Compound & Space group & Theory & Remark & Calculated optical gap by G0W0 and the Bethe-Salpeter equation [eV] \\
\hline
orthorhombic In1 La3 O6 & Cmc21 & G0W0 with the Bethe-Salpeter equation (from r²SCAN) & estimated for the indirect exciton, with the direct one at 4.37 eV & 4.27 \\